Calculated properties

HSE06 hybrid DFT run on chalcopyrite CdGeAs2 (space group I-42d), (110) surface, 4.3 Å film finished: theoretical smallest valence-to-conduction band gap at the same k-point = 1.575 eV; vs experimental value: bulk CdGeAs2 (I-42d): band gap = 0.53 eV
DFT (PBEsol) run on Li2ZrMoO6 (space group R3), Mo-site vanadium, site fraction 1/4 finished: unit-cell edge length a = 5.204 Å, length of lattice vector c = 13.99 Å, mean dopant–neighbour distance over the 6 closest atoms = 1.900 Å, relative change in volume per atom = -1.536 %